DFT results

1. trigonal NbS7SeTa3 [No. 156], substitutional Sb impurity at the Se site, on 1 of 4 sublattice sites: r2SCAN+D3(BJ) (remark: doubtful: the cells may differ in a second way, such as a distortion that only some of them made, so their differences needn't come from the stated change) density of states within about 0.4 eV of the Fermi level 0.555 states/eV per atom
2. ZrTiSi2 [P21/m]: DFT (PBEsol) density of states within about 0.4 eV of the Fermi level 0.370 states/eV per atom
3. trigonal AsGaInN [No. 156], substitutional Ge impurity at the N site, biaxially strained by +2.4% in the ordered crystal's own (0001) plane, 1 out of 9: LAK density of states within about 0.4 eV of the Fermi level 0.218 states/eV per atom
4. Mo3ReS7Te [P3m1]: DFT (r2SCAN) density of states within about 0.4 eV of the Fermi level 0.174 states/eV per atom
5. monoclinic N3Ti2W [No. 12]: DFT (PBEsol) density of states within about 0.4 eV of the Fermi level 0.468 states/eV per atom
6. rhombohedral C7NbTa6 [No. 166], substitutional Si impurity at the C site (site 4 of 4), doped with 4.76% silicon: DFT (PBEsol) density of states within about 0.4 eV of the Fermi level 0.329 states/eV per atom
7. orthorhombic BaKRbSr5 [No. 38]: DFT (PBEsol) density of states within about 0.4 eV of the Fermi level 1.244 states/eV per atom, energy of mixing from RbKBa6 and RbKSr6 in the P-6m2 structure 1.255 meV/atom
8. AlNTi2 MAX phase, substitutional O impurity at the N site, on 1 of 8 sublattice sites: DFT (PBE) density of states within about 0.4 eV of the Fermi level 0.446 states/eV per atom